[DFT-PBE] rock salt thorium mononitride (Fm3̄m, no. 225): crystal density = 11.80 g/cm³, cohesive energy (E_coh) = 7.33 eV per atom, N(EF) = 0.54 per eV per atom; vs experimental value: density 11.9 g/cm³, cohesive energy 1426 kJ/mol (heats of formation)
[DFT (r2SCAN)] rhombohedral Pd₂Y₂Sm (R3̄, no. 148): crystal density = 7.24 g/cm³, decomposition energy (negative if stable) = 25 meV atom⁻¹, N(EF) = 1.09 per eV per atom
[r²SCAN+rVV10] hexagonal Ir₃ThB₂ (P6/mmm, no. 191): crystal density = 16.62 g/cm³, decomposition energy (negative if stable) = 0 meV atom⁻¹, cohesive energy (E_coh) = 7.71 eV per atom, N(EF) = 0.30 per eV per atom
[DFT (r2SCAN)] cubic cesium aluminate (CsAlO₂) (Fd3̄m, no. 227): crystal density = 4.75 g/cm³, decomposition energy (negative if stable) = -162 meV atom⁻¹, cohesive energy (E_coh) = 5.26 eV per atom
[DFT (r2SCAN)] orthorhombic TiGeSi (Fdd2, no. 43): crystal density = 5.53 g/cm³, decomposition energy (negative if stable) = 97 meV atom⁻¹, cohesive energy (E_coh) = 4.84 eV per atom, N(EF) = 0.35 per eV per atom
[DFT (r2SCAN)] orthorhombic Al₆Cr (Cmcm, no. 63): crystal density = 3.23 g/cm³, cohesive energy (E_coh) = 3.61 eV per atom, N(EF) = 0.398 per eV per atom
[r²SCAN+rVV10] Si2N3H (Cmc21): crystal density = 2.77 g/cm³, decomposition energy (negative if stable) = -15 meV atom⁻¹, cohesive energy (E_coh) = 5.53 eV per atom
[r²SCAN+rVV10] α-germanium telluride (R3m, no. 160): crystal density = 6.12 g/cm³, decomposition energy (negative if stable) = 24 meV atom⁻¹, cohesive energy (E_coh) = 3.33 eV per atom; vs experimental value: density 6.2 g/cm³ (rhombohedral, low-temperature, experimental density), cohesive energy 589 kJ/mol (heats of formation)